Relaxed structures from a DFT study of a Si dangling bond (backed by three Si, a centre of the Pb family) near the interface of SiO2 on Si0.75Ge0.25(110) strained to Si

They can include metastable forms and reference structures, such as a clean host or a free molecule. Learned potentials proposed many of the starting structures, and made any amorphous part.

A reaction's end (Ge24H8O74Si128), relaxed in r2SCAN:
234
Lattice="10.8886 0 0 0 11.5491 0 -0.1192 0.8476 31.2664" pbc="T T T"
Si 1.508 4.103 0.542
Si 1.492 0.329 0.614
Si 7.932 2.168 0.633
Si 7.967 6.087 0.626
Si 1.465 7.906 0.648
Si 2.863 6.044 0.675
Si 2.726 9.889 0.702
Si 6.633 0.222 0.848
Si 2.897 2.209 0.772
Si 6.683 4.143 0.833
Si 6.711 8.044 0.837
Si 8.075 9.942 0.799
Si 0.003 0.31 2.501
Si 9.494 2.209 2.453
Si 0.018 4.128 2.452
Si 9.494 6.032 2.461
Ge 0.015 7.957 2.566
Si 9.539 9.931 2.616
Si 4.028 6.054 2.709
Si 3.987 9.911 2.691
Si 5.348 0.253 2.779
Si 4.045 2.187 2.786
Ge 5.402 4.13 2.807
Ge 5.394 8.001 2.789
Si 1.237 0.277 4.539
Si 8.159 2.2 4.463
Si 1.283 4.165 4.487
Si 8.198 6.05 4.491
Si 6.783 0.295 4.615
Ge 2.612 2.205 4.644
Si 2.666 6.053 4.6
Si 1.296 7.949 4.607
Ge 2.642 9.907 4.633
Ge 8.183 9.909 4.598
Si 6.854 4.135 4.658
Si 6.822 7.952 4.668
Si 10.848 0.251 6.506
Ge 9.463 2.175 6.477
Ge -0.023 4.156 6.492
Si 4.077 6.048 6.504
Si 9.493 6.093 6.464
Si 10.86 7.985 6.548
Si 5.454 0.263 6.558
Ge 4.072 2.213 6.591
Si 5.467 4.15 6.556
Si 5.431 7.977 6.568
Si 4.077 9.904 6.561
Si 9.509 9.895 6.577
Ge 8.121 6.067 8.424
Ge 1.34 0.273 8.47
Si 6.786 0.271 8.489
Si 2.697 2.226 8.533
Si 8.122 2.195 8.465
Si 1.329 4.112 8.479
Si 6.77 4.107 8.495
Ge 2.713 6.055 8.473
Si 1.332 8.001 8.478
Si 6.745 8.011 8.522
Si 2.733 9.879 8.501
Si 8.142 9.903 8.495
Si 9.483 2.193 10.393
Si -0.017 4.091 10.41
Si 4.072 6.09 10.431
Ge 9.537 6.067 10.403
Si 0.013 8.024 10.435
Si 9.508 9.905 10.414
Si -0.039 11.825 10.438
Ge 5.4 11.82 10.445
Si 4.008 2.208 10.468
Ge 5.413 4.13 10.464
Si 5.426 7.992 10.477
Si 4.031 9.867 10.47
Si 8.127 2.198 12.321
Si 2.678 2.194 12.4
Si 1.316 4.107 12.352
Si 6.774 4.099 12.424
Ge 2.675 6.068 12.356
Ge 8.129 6.058 12.391
Si 1.305 8.024 12.412
Si 6.737 7.996 12.437
Si 2.705 9.905 12.422
Ge 8.154 9.905 12.386
Si 1.343 11.811 12.359
Si 6.768 11.841 12.404
Si 4.051 2.179 14.315
Ge 9.512 2.222 14.252
Si 0.003 4.154 14.296
Ge 4.09 6.066 14.343
Si 9.524 6.066 14.315
Ge 0.013 11.79 14.345
Si 5.417 11.834 14.333
Si 5.426 4.077 14.355
Si -0.037 7.987 14.357
Si 5.417 8.035 14.397
Si 4.028 9.927 14.397
Si 9.482 9.874 14.371
Si 1.433 4.1 16.168
Ge 8.08 6.053 16.212
Si 2.769 2.178 16.275
Ge 8.232 2.202 16.291
Si 6.744 4.086 16.297
Si 2.704 6.041 16.271
Si 8.073 9.915 16.254
Si 6.766 11.847 16.259
Si 1.344 11.857 16.339
Ge 1.293 7.982 16.369
Si 6.697 8.022 16.381
Si 2.702 9.93 16.385
Si 0.177 4.199 18.099
Si 9.506 5.947 18.084
Si 4.11 2.193 18.228
Si 4.025 6.023 18.195
Si 9.393 9.959 18.168
Si 5.455 11.813 18.213
Si 9.652 2.328 18.259
Si 5.422 4.138 18.264
Si 10.663 7.978 18.268
Si -0.056 11.799 18.255
Si 5.301 7.961 18.355
Si 4.011 9.985 18.378
O 8.441 2.781 19.281
H 3.183 2.16 19.401
O 8.575 5.527 19.383
O 1.1 4.371 19.487
O 6.423 11.736 19.545
O 3.118 6.068 19.576
O 8.505 10.092 19.556
O 0.852 11.529 19.622
O 6.315 4.207 19.659
O 6.105 7.681 19.788
O 3.155 10.279 19.776
Si 7.907 4.156 19.948
Si 1.947 5.388 20.439
Si 7.416 10.859 20.466
Si 0.282 7.934 20.551
Si 1.798 10.63 20.595
H 0.28 1.411 20.75
H 0.539 2.916 20.701
O 10.742 2.265 20.896
O 1.005 6.553 21.036
O 1.118 9.238 21.038
H 9.851 7.989 21.206
Si 6.109 8.188 21.32
O 6.637 9.719 21.312
O 8.291 4.107 21.493
O 8.099 11.887 21.505
O 2.538 4.53 21.663
O 1.942 11.502 21.941
O 4.627 8.203 21.991
O 6.99 7.212 22.288
O 3.11 2.119 22.574
O 4.984 3.987 22.578
Si 3.389 3.704 22.738
Si 8.755 4.597 22.942
Si 7.737 0.841 22.999
O 6.637 2.017 23.009
O 9.198 6.165 22.996
Si 2.113 0.995 23.173
O 10.004 3.745 23.481
Si 8.111 7.272 23.477
Si 6.114 3.418 23.606
Si 4.454 8.329 23.598
O 8.426 8.867 23.649
O 9.08 1.281 23.75
O 0.769 1.699 23.728
O 7.399 4.378 23.828
O 7.055 11.175 23.787
O 3.2 9.257 23.968
Si 10.243 2.303 24.182
O 4.141 6.856 24.217
O 5.824 8.939 24.229
O 2.962 4.069 24.266
Si 7.24 9.715 24.403
O 2.757 11.764 24.442
H 0.363 9.263 24.835
O 0.804 10.115 24.811
O 5.363 3.275 25.046
O 7.837 6.851 25.039
Si 2.407 10.266 24.959
Si 3.917 3.804 25.56
O 10.119 2.534 25.792
Si 3.627 6.698 25.751
O 2.022 6.959 25.85
O 7.595 9.913 25.969
O 10.301 7.168 26.111
O 9.084 4.893 26.34
O 4.022 5.235 26.32
Si 8.822 6.487 26.278
O 3.271 2.688 26.515
O 2.872 10.015 26.495
H 6.693 12.257 26.476
O 4.39 7.848 26.579
Si 0.816 7.041 26.921
Si 9.466 3.445 26.955
Si 6.778 10.891 26.99
O 5.311 10.285 27.188
Si 4.08 9.276 27.279
O 8.126 2.81 27.622
O 8.147 7.054 27.629
O 1.379 1.317 27.785
Si 2.655 2.289 27.942
O 0.875 5.765 27.884
O 1.02 8.314 27.882
O 10.477 3.587 28.216
O 7.485 10.882 28.444
O 9.87 12.039 28.546
O 2.18 3.64 28.71
O 9.692 9.437 28.706
O 3.743 1.495 28.844
Si 0.795 4.468 28.821
O 3.853 8.889 28.839
O 7.387 4.967 28.922
Si 7.454 3.368 28.987
Si 7.434 6.566 28.988
Si 0.545 12.135 28.955
O 5.929 2.858 29.074
O 5.926 7.161 29.077
Si 0.367 9.192 29.053
O 1.121 10.627 29.123
Si 8.941 10.821 29.091
Si 4.767 7.998 29.845
Si 4.803 2.076 29.916
O 8.308 2.922 30.305
O 8.323 6.997 30.287
O 0.667 1.344 30.385
O 0.554 4.874 30.369
O 0.487 8.521 30.517
O 3.787 6.987 30.65
O 8.87 10.913 30.698
O 5.522 0.916 30.781
H 3.555 10.755 30.831
O 3.999 3.061 30.916
O 5.511 9.014 30.858
H 5.587 5.036 30.984

A reaction's end (Ge24H8O74Si128), relaxed in r2SCAN:
234
Lattice="10.8886 0 0 0 11.5491 0 -0.1192 0.8476 31.2664" pbc="T T T"
Si 1.514 4.121 0.532
Si 1.495 0.343 0.604
Si 7.936 2.181 0.623
Si 7.972 6.1 0.62
Si 1.468 7.922 0.641
Si 2.869 6.06 0.664
Si 2.73 9.904 0.69
Si 6.636 0.235 0.837
Si 2.901 2.224 0.758
Si 6.688 4.156 0.823
Si 6.717 8.057 0.829
Si 8.08 9.956 0.792
Si 9.5 2.222 2.442
Si 0.024 4.141 2.441
Si 0.009 0.323 2.492
Si 9.5 6.045 2.452
Ge 0.021 7.971 2.558
Si 9.545 9.944 2.606
Si 4.034 6.068 2.698
Si 3.992 9.925 2.679
Si 5.351 0.268 2.766
Si 4.048 2.201 2.772
Ge 5.406 4.142 2.796
Ge 5.4 8.015 2.78
Si 1.242 0.289 4.528
Si 8.165 2.212 4.451
Si 1.289 4.178 4.475
Si 8.204 6.062 4.48
Si 6.789 0.308 4.601
Ge 2.617 2.218 4.63
Si 6.86 4.147 4.644
Si 2.672 6.066 4.588
Si 1.303 7.962 4.597
Ge 2.648 9.921 4.621
Ge 8.189 9.923 4.587
Si 6.828 7.965 4.657
Si 5.461 0.275 6.543
Si 10.855 0.263 6.495
Ge 9.47 2.188 6.465
Ge -0.017 4.168 6.479
Si 5.474 4.162 6.541
Si 4.085 6.06 6.49
Si 9.5 6.105 6.452
Si -0.023 7.997 6.536
Si 4.085 9.916 6.547
Ge 4.08 2.225 6.574
Si 5.437 7.989 6.556
Si 9.515 9.907 6.565
Ge 8.127 6.079 8.41
Ge 1.348 0.284 8.457
Si 6.794 0.282 8.473
Si 2.706 2.237 8.513
Si 8.129 2.206 8.453
Si 1.338 4.124 8.464
Si 6.778 4.119 8.479
Ge 2.721 6.067 8.459
Si 1.342 8.012 8.463
Si 6.752 8.022 8.51
Si 2.742 9.891 8.486
Si 8.149 9.915 8.483
Si -0.03 0.286 10.425
Si 4.016 2.217 10.446
Si 9.493 2.203 10.379
Si -0.009 4.102 10.393
Ge 5.421 4.14 10.445
Si 4.08 6.101 10.417
Ge 9.547 6.079 10.386
Si 0.022 8.035 10.418
Si 9.517 9.915 10.399
Ge 5.41 11.83 10.428
Si 5.434 8.002 10.466
Si 4.039 9.879 10.456
Si 8.139 2.207 12.308
Si 1.321 4.117 12.335
Ge 2.679 6.079 12.34
Si 1.347 11.82 12.35
Si 2.681 2.203 12.372
Si 6.79 4.111 12.398
Ge 8.143 6.069 12.375
Si 1.31 8.035 12.396
Si 6.75 8.007 12.423
Si 2.712 9.914 12.406
Ge 8.169 9.914 12.374
Si 6.782 11.848 12.383
Ge 9.523 2.231 14.244
Si 4.067 2.19 14.272
Si 5.434 4.09 14.315
Si 0.013 4.165 14.283
Ge 4.103 6.08 14.318
Si 9.535 6.077 14.303
Si -0.025 7.997 14.345
Ge 0.023 11.797 14.345
Si 5.422 11.841 14.3
Si 5.433 8.043 14.383
Si 4.039 9.933 14.377
Si 9.487 9.883 14.368
Si 1.469 4.106 16.135
Si 2.807 2.182 16.237
Ge 8.092 6.06 16.203
Si 8.067 9.923 16.248
Si 6.745 11.846 16.239
Ge 8.199 2.207 16.262
Si 6.736 4.103 16.262
Si 2.734 6.047 16.254
Ge 1.318 7.989 16.349
Si 1.371 11.869 16.33
Si 6.696 8.025 16.381
Si 2.723 9.939 16.368
Si 0.203 4.199 18.054
Si 9.54 5.957 18.064
Si 9.412 9.985 18.144
Si 4.104 2.184 18.226
Si 9.668 2.337 18.171
Si 5.439 4.12 18.239
Si 4.037 6.009 18.196
Si 10.677 8.001 18.235
Si -0.033 11.819 18.246
Si 5.458 11.809 18.21
Si 5.292 7.96 18.36
Si 4 9.99 18.383
O 8.635 2.772 19.383
O 8.624 5.523 19.37
O 3.085 2.059 19.526
O 1.118 4.285 19.467
O 6.481 11.732 19.5
H 2.362 2.697 19.602
O 6.396 4.137 19.594
O 3.093 6.03 19.552
O 8.571 10.12 19.561
O 0.793 11.546 19.64
O 3.103 10.277 19.746
O 6.107 7.675 19.788
Si 7.973 4.147 19.938
Si 1.917 5.356 20.419
Si 0.272 7.944 20.521
Si 7.456 10.871 20.453
Si 1.76 10.657 20.588
O 0.96 6.529 20.971
O 1.101 9.242 21.028
H 9.834 7.984 21.165
Si 6.128 8.197 21.314
O 6.693 9.712 21.288
O 8.279 4.139 21.499
O 8.093 11.914 21.51
O 2.515 4.539 21.664
H 4.817 11.261 21.934
H 4.731 11.994 21.855
O 4.645 8.246 21.985
O 1.935 11.488 21.952
O 6.995 7.219 22.293
O 3.093 2.133 22.617
O 4.964 4.003 22.572
Si 3.368 3.717 22.741
Si 7.71 0.855 23.003
O 6.624 2.042 23.008
Si 8.738 4.622 22.951
O 9.202 6.182 23.013
Si 2.085 0.996 23.162
O 9.981 3.742 23.459
Si 8.112 7.293 23.483
O 0.714 1.709 23.646
Si 6.096 3.442 23.603
Si 4.459 8.358 23.594
O 8.429 8.886 23.652
O 9.041 1.297 23.776
O 7.38 4.404 23.83
O 7.033 11.185 23.785
O 3.214 9.296 23.966
Si 10.219 2.311 24.183
O 4.136 6.883 24.204
O 5.832 8.946 24.235
O 2.948 4.11 24.266
Si 7.241 9.731 24.407
O 2.685 11.788 24.466
H 0.375 9.207 24.81
O 0.788 10.073 24.817
O 5.347 3.298 25.043
O 7.834 6.872 25.045
Si 2.386 10.273 24.961
Si 3.903 3.833 25.556
Si 3.628 6.725 25.74
O 10.135 2.553 25.79
O 2.024 6.99 25.839
O 7.599 9.937 25.971
O 10.306 7.184 26.104
O 9.089 4.908 26.329
O 4.019 5.264 26.316
Si 8.826 6.503 26.275
H 6.699 0.734 26.477
O 3.257 2.716 26.51
O 2.862 10.029 26.496
O 4.394 7.872 26.569
Si 0.82 7.057 26.914
Si 9.471 3.463 26.951
Si 6.777 10.915 26.988
O 5.306 10.313 27.174
Si 4.079 9.298 27.271
O 8.131 2.826 27.611
O 8.159 7.067 27.63
O 1.378 1.332 27.78
Si 2.653 2.305 27.937
O 0.889 5.772 27.864
O 1.019 8.322 27.887
O 10.478 3.607 28.214
O 7.48 10.899 28.445
O 9.868 12.054 28.536
O 2.18 3.649 28.716
O 9.689 9.451 28.698
O 3.746 1.508 28.831
Si 0.799 4.486 28.815
O 3.861 8.909 28.832
O 7.389 4.98 28.914
Si 0.542 12.148 28.949
Si 7.457 3.381 28.977
Si 7.439 6.579 28.984
Si 0.363 9.206 29.05
O 5.933 2.87 29.061
O 5.933 7.177 29.069
O 1.117 10.64 29.117
Si 8.939 10.836 29.084
Si 4.773 8.015 29.836
Si 4.807 2.088 29.903
O 8.311 2.934 30.295
O 8.329 7.008 30.283
O 0.663 1.357 30.379
O 0.556 4.902 30.36
O 0.481 8.538 30.516
O 3.791 7.003 30.639
O 8.875 10.929 30.692
O 5.527 0.928 30.768
H 3.558 10.768 30.819
O 4.005 3.074 30.905
O 5.517 9.028 30.851
H 5.593 5.051 30.974

A reaction's end (Ge24H8O74Si128), relaxed in r2SCAN:
234
Lattice="10.8886 0 0 0 11.5491 0 -0.1192 0.8476 31.2664" pbc="T T T"
Si 1.508 4.107 0.545
Si 1.49 0.331 0.616
Si 7.929 2.171 0.637
Si 7.965 6.089 0.627
Si 1.463 7.909 0.648
Si 2.863 6.047 0.676
Si 2.725 9.891 0.703
Si 2.894 2.211 0.775
Si 6.681 4.146 0.835
Si 6.71 8.046 0.837
Si 8.074 9.944 0.801
Si 6.631 0.224 0.851
Si 0.002 0.311 2.502
Si 9.494 2.211 2.455
Si 0.017 4.13 2.453
Si 9.493 6.034 2.461
Ge 0.014 7.959 2.567
Si 9.538 9.932 2.618
Si 4.027 6.057 2.711
Si 3.986 9.913 2.692
Si 5.346 0.255 2.781
Si 4.044 2.189 2.787
Ge 5.401 4.132 2.809
Ge 5.394 8.004 2.79
Si 1.237 0.278 4.539
Si 8.159 2.201 4.464
Si 1.283 4.167 4.488
Si 8.198 6.051 4.492
Si 6.783 0.296 4.616
Ge 2.612 2.207 4.645
Si 2.666 6.054 4.602
Si 1.296 7.951 4.608
Ge 2.642 9.909 4.634
Ge 8.182 9.911 4.599
Si 6.854 4.136 4.658
Si 6.822 7.953 4.668
Si 10.849 0.252 6.506
Ge 9.464 2.176 6.478
Ge -0.023 4.157 6.492
Si 4.077 6.049 6.504
Si 9.494 6.094 6.464
Si 10.86 7.986 6.549
Si 5.455 0.264 6.559
Ge 4.073 2.214 6.592
Si 5.467 4.151 6.557
Si 5.431 7.978 6.568
Si 4.078 9.905 6.562
Si 9.509 9.896 6.578
Ge 8.122 6.067 8.423
Ge 1.341 0.273 8.468
Si 6.787 0.271 8.49
Si 2.699 2.226 8.533
Si 8.122 2.195 8.466
Si 1.331 4.112 8.479
Si 6.771 4.108 8.496
Ge 2.714 6.055 8.474
Si 1.334 8.001 8.478
Si 6.746 8.011 8.522
Si 2.735 9.88 8.502
Si 8.143 9.903 8.496
Si 9.485 2.192 10.391
Si -0.015 4.091 10.408
Si 4.074 6.09 10.432
Ge 9.54 6.067 10.4
Si 0.015 8.024 10.435
Si 9.51 9.905 10.414
Si -0.037 11.825 10.435
Ge 5.403 11.82 10.447
Si 4.01 2.207 10.467
Ge 5.415 4.13 10.465
Si 5.427 7.992 10.476
Si 4.033 9.867 10.471
Si 8.129 2.197 12.32
Si 2.68 2.193 12.398
Si 1.318 4.106 12.35
Si 6.779 4.1 12.424
Ge 2.676 6.068 12.357
Ge 8.133 6.058 12.388
Si 1.307 8.024 12.413
Si 6.74 7.996 12.435
Si 2.708 9.905 12.424
Ge 8.158 9.904 12.386
Si 1.344 11.81 12.354
Si 6.772 11.84 12.405
Ge 9.517 2.222 14.249
Si 4.056 2.179 14.312
Si 0.008 4.154 14.294
Ge 4.093 6.065 14.343
Si 9.53 6.066 14.311
Ge 0.015 11.789 14.339
Si 5.419 11.832 14.332
Si 5.429 4.077 14.353
Si -0.031 7.986 14.36
Si 5.419 8.034 14.394
Si 4.03 9.925 14.401
Si 9.485 9.872 14.373
Si 1.443 4.101 16.163
Ge 8.082 6.052 16.204
Si 2.777 2.177 16.27
Ge 8.228 2.197 16.283
Si 6.745 4.085 16.297
Si 2.715 6.04 16.277
Si 8.071 9.91 16.254
Si 6.765 11.842 16.26
Si 1.352 11.858 16.325
Ge 1.301 7.981 16.374
Si 6.696 8.017 16.378
Si 2.709 9.931 16.393
Si 0.184 4.191 18.09
Si 9.515 5.942 18.067
Si 4.108 2.188 18.231
Si 9.673 2.316 18.225
Si 4.028 6.014 18.212
Si 9.404 9.967 18.156
Si -0.03 11.793 18.248
Si 5.46 11.813 18.218
Si 5.427 4.128 18.268
Si 10.662 7.977 18.267
Si 5.305 7.956 18.356
Si 4.022 9.981 18.391
O 8.495 2.763 19.301
H 3.177 2.159 19.4
O 8.576 5.519 19.366
O 1.079 4.368 19.478
O 3.111 6.047 19.584
O 8.53 10.118 19.557
O 0.895 11.449 19.559
O 6.434 11.749 19.553
O 6.335 4.172 19.662
O 6.124 7.693 19.787
O 3.199 10.258 19.807
Si 7.928 4.145 19.931
Si 1.927 5.364 20.435
Si 0.288 7.928 20.549
Si 7.431 10.868 20.462
Si 1.813 10.615 20.589
O 10.763 2.068 20.898
O 0.986 6.534 21.031
O 1.143 9.214 21.037
H 10.018 1.497 21.127
H 9.855 7.996 21.204
H 10.519 2.927 21.258
Si 6.128 8.198 21.318
O 6.665 9.728 21.318
O 8.356 4.088 21.475
O 8.12 11.905 21.512
O 2.521 4.531 21.674
O 1.952 11.466 21.947
O 4.65 8.21 21.994
O 7.013 7.217 22.281
O 3.102 2.109 22.573
O 4.969 3.977 22.571
Si 3.37 3.693 22.733
Si 8.753 4.598 22.943
Si 7.721 0.834 23.014
O 6.627 2.012 23.012
O 9.207 6.157 23.008
Si 2.098 0.982 23.151
O 10 3.716 23.456
Si 8.121 7.275 23.479
Si 6.096 3.415 23.6
Si 4.464 8.328 23.6
O 0.755 1.686 23.728
O 8.44 8.867 23.66
O 9.07 1.28 23.756
O 7.387 4.376 23.8
O 7.046 11.161 23.785
O 3.218 9.263 23.973
Si 10.242 2.289 24.204
O 4.141 6.854 24.214
O 5.839 8.921 24.24
O 2.954 4.059 24.266
Si 7.247 9.706 24.414
O 2.738 11.769 24.439
H 0.385 9.23 24.804
O 0.807 10.092 24.807
O 5.362 3.281 25.046
O 7.835 6.848 25.038
Si 2.408 10.268 24.953
Si 3.909 3.803 25.559
Si 3.621 6.699 25.746
O 10.113 2.538 25.803
O 2.016 6.962 25.842
O 7.605 9.92 25.975
O 10.298 7.166 26.11
O 9.077 4.891 26.335
O 4.012 5.235 26.316
Si 8.819 6.487 26.279
O 3.274 2.685 26.518
O 2.872 10.022 26.493
H 6.69 12.258 26.478
O 4.381 7.847 26.579
Si 0.814 7.043 26.919
Si 9.458 3.451 26.967
Si 6.778 10.893 26.994
O 5.315 10.278 27.183
Si 4.076 9.277 27.276
O 8.12 2.812 27.627
O 8.143 7.054 27.629
O 1.374 1.322 27.785
Si 2.653 2.29 27.944
O 0.876 5.767 27.88
O 1.017 8.316 27.88
O 10.473 3.596 28.223
O 7.482 10.887 28.449
O 9.868 12.042 28.547
O 2.178 3.641 28.709
O 9.69 9.44 28.707
O 3.738 1.493 28.848
Si 0.796 4.474 28.823
O 3.851 8.894 28.838
O 7.381 4.969 28.92
Si 7.446 3.37 28.993
Si 7.429 6.568 28.989
Si 0.543 12.137 28.956
O 5.922 2.86 29.075
O 5.923 7.165 29.075
Si 0.366 9.194 29.052
O 1.119 10.629 29.121
Si 8.939 10.824 29.094
Si 4.765 8.003 29.845
Si 4.798 2.076 29.919
O 8.303 2.925 30.308
O 8.32 6.997 30.287
O 0.665 1.346 30.386
O 0.556 4.881 30.37
O 0.487 8.523 30.516
O 3.784 6.992 30.649
O 8.87 10.916 30.701
O 5.521 0.918 30.783
H 3.553 10.757 30.831
O 3.995 3.064 30.917
O 5.51 9.018 30.857
H 5.586 5.037 30.985

A reaction's end (Ge24H8O74Si128), relaxed in r2SCAN:
234
Lattice="10.8886 0 0 0 11.5491 0 -0.1192 0.8476 31.2664" pbc="T T T"
Si 1.512 4.107 0.544
Si 1.494 0.331 0.614
Si 7.935 2.168 0.633
Si 7.97 6.087 0.63
Si 1.467 7.909 0.65
Si 2.867 6.047 0.675
Si 2.729 9.891 0.699
Si 6.635 0.222 0.85
Si 2.9 2.211 0.769
Si 6.686 4.143 0.834
Si 6.715 8.044 0.838
Si 8.079 9.943 0.801
Si 0.008 0.31 2.501
Si 9.499 2.21 2.452
Si 0.023 4.128 2.453
Si 9.499 6.032 2.461
Ge 0.02 7.958 2.568
Si 9.544 9.931 2.616
Si 4.032 6.056 2.708
Si 3.992 9.912 2.688
Si 5.35 0.255 2.778
Si 4.047 2.188 2.783
Ge 5.405 4.13 2.806
Ge 5.399 8.003 2.789
Si 1.242 0.277 4.536
Si 8.164 2.2 4.46
Si 1.288 4.166 4.487
Si 8.204 6.05 4.489
Si 6.788 0.296 4.611
Ge 2.616 2.205 4.641
Si 2.671 6.053 4.599
Si 1.302 7.95 4.606
Ge 2.647 9.908 4.63
Ge 8.188 9.91 4.597
Si 6.859 4.135 4.653
Si 6.828 7.952 4.666
Si 10.854 0.25 6.503
Ge 9.47 2.175 6.474
Si 5.473 4.149 6.549
Ge -0.017 4.156 6.491
Si 4.084 6.048 6.5
Si 9.499 6.093 6.461
Si -0.023 7.985 6.545
Si 5.461 0.263 6.554
Ge 4.079 2.213 6.584
Si 5.437 7.977 6.565
Si 4.085 9.904 6.556
Si 9.514 9.895 6.575
Ge 8.126 6.066 8.418
Ge 1.348 0.271 8.463
Si 6.794 0.27 8.483
Si 2.705 2.225 8.524
Si 8.128 2.195 8.461
Si 1.338 4.111 8.477
Si 6.777 4.107 8.486
Ge 2.721 6.054 8.469
Si 1.341 8 8.471
Si 6.751 8.009 8.52
Si 2.742 9.878 8.495
Si 8.148 9.902 8.493
Si 9.493 2.192 10.387
Si -0.008 4.091 10.408
Si 4.079 6.088 10.427
Ge 9.547 6.066 10.393
Si 0.021 8.022 10.426
Si 9.517 9.902 10.409
Si -0.032 11.823 10.428
Ge 5.41 11.819 10.438
Si 4.016 2.205 10.457
Ge 5.42 4.128 10.452
Si 5.434 7.99 10.475
Si 4.04 9.866 10.464
Si 8.139 2.195 12.316
Si 1.347 11.808 12.348
Si 2.681 2.191 12.383
Si 1.321 4.106 12.354
Si 6.789 4.098 12.404
Ge 2.681 6.068 12.352
Ge 8.143 6.056 12.381
Si 1.31 8.023 12.402
Si 6.75 7.995 12.432
Si 2.71 9.903 12.413
Ge 8.169 9.901 12.385
Si 6.783 11.836 12.393
Ge 9.525 2.219 14.25
Si 4.066 2.174 14.283
Si 5.431 4.075 14.32
Si 0.016 4.153 14.308
Ge 4.109 6.071 14.329
Si 9.534 6.065 14.309
Ge 0.02 11.783 14.336
Si 5.424 11.826 14.31
Si -0.024 7.983 14.352
Si 5.433 8.041 14.393
Si 4.035 9.923 14.384
Si 9.488 9.869 14.38
Si 2.807 2.168 16.25
Si 1.472 4.094 16.167
Ge 8.067 6.06 16.188
Si 6.745 11.831 16.249
Ge 8.199 2.193 16.265
Si 6.74 4.09 16.258
Si 2.74 6.032 16.263
Si 8.088 9.922 16.277
Si 1.369 11.855 16.314
Ge 1.321 7.971 16.354
Si 6.692 8.029 16.394
Si 2.721 9.924 16.379
Si 9.507 5.947 18.035
Si 0.184 4.214 18.073
Si 4.115 2.179 18.233
Si 9.668 2.338 18.169
Si 5.456 4.099 18.236
Si 4.036 5.971 18.209
Si 10.672 7.969 18.231
Si 9.446 9.981 18.18
Si -0.01 11.839 18.24
Si 5.455 11.787 18.221
Si 5.286 7.93 18.373
Si 4.003 9.96 18.396
O 8.637 2.756 19.388
O 8.608 5.512 19.355
O 0.958 4.402 19.53
O 6.488 11.706 19.503
H 2.376 1.711 19.644
O 3.125 2.313 19.553
O 6.398 4.113 19.599
O 3.101 5.95 19.561
O 8.596 10.114 19.59
O 0.95 11.696 19.593
O 6.106 7.657 19.8
O 3.109 10.235 19.774
Si 7.977 4.135 19.939
Si 1.896 5.358 20.45
Si 0.254 7.941 20.515
Si 7.462 10.856 20.467
Si 1.762 10.673 20.579
O 1.056 6.619 21.025
O 0.969 9.329 20.969
H 9.814 7.928 21.154
Si 6.126 8.183 21.325
O 6.696 9.696 21.296
O 8.293 4.136 21.497
O 8.089 11.905 21.523
O 2.461 4.546 21.713
H 4.793 11.249 21.9
H 4.755 11.99 21.894
O 4.643 8.237 21.994
O 1.945 11.488 21.952
O 6.989 7.205 22.307
O 3.079 2.126 22.63
O 4.94 4 22.577
Si 3.342 3.715 22.751
Si 7.694 0.85 23.013
O 6.607 2.036 23.002
Si 8.734 4.614 22.955
O 9.2 6.173 23.025
Si 2.076 0.988 23.176
O 9.971 3.732 23.475
Si 8.108 7.282 23.496
Si 6.08 3.437 23.598
Si 4.454 8.345 23.603
O 0.695 1.686 23.651
O 8.42 8.877 23.663
O 9.02 1.294 23.794
O 7.366 4.399 23.819
O 7.018 11.177 23.792
O 3.205 9.283 23.97
Si 10.206 2.3 24.195
O 4.132 6.871 24.214
O 5.824 8.936 24.247
O 2.938 4.09 24.287
Si 7.232 9.724 24.416
O 2.673 11.772 24.475
H 0.366 9.19 24.839
O 0.782 10.055 24.828
O 5.345 3.287 25.045
Si 2.379 10.256 24.97
O 7.832 6.861 25.057
Si 3.903 3.818 25.568
O 10.134 2.539 25.802
Si 3.627 6.709 25.751
O 2.023 6.974 25.853
O 7.592 9.933 25.978
O 10.305 7.168 26.114
O 9.084 4.894 26.338
O 4.022 5.25 26.327
Si 8.825 6.489 26.286
H 6.685 0.726 26.49
O 3.268 2.699 26.527
O 2.86 10.013 26.504
O 4.394 7.858 26.579
Si 0.818 7.043 26.926
Si 9.469 3.45 26.962
Si 6.77 10.907 26.999
O 5.303 10.3 27.19
Si 4.077 9.282 27.282
O 8.128 2.811 27.622
O 8.158 7.054 27.641
O 1.377 1.32 27.789
O 0.886 5.761 27.88
O 1.015 8.311 27.895
Si 2.654 2.291 27.951
O 10.476 3.595 28.225
O 7.478 10.891 28.453
O 9.867 12.043 28.545
O 2.178 3.637 28.727
O 9.686 9.441 28.708
O 3.742 1.493 28.849
Si 0.797 4.473 28.827
O 3.856 8.892 28.842
O 7.386 4.966 28.924
Si 7.454 3.367 28.988
Si 7.437 6.565 28.994
Si 0.541 12.137 28.958
O 5.93 2.855 29.072
O 5.931 7.163 29.079
Si 0.36 9.194 29.059
O 1.115 10.628 29.126
Si 8.937 10.826 29.093
Si 4.771 8 29.846
Si 4.806 2.074 29.917
O 8.309 2.921 30.305
O 8.327 6.993 30.293
O 0.662 1.345 30.388
O 0.553 4.885 30.373
O 0.479 8.526 30.524
O 3.79 6.988 30.65
O 8.872 10.919 30.701
O 5.526 0.915 30.782
H 3.557 10.755 30.828
O 4.005 3.063 30.918
O 5.515 9.015 30.86
H 5.592 5.038 30.983
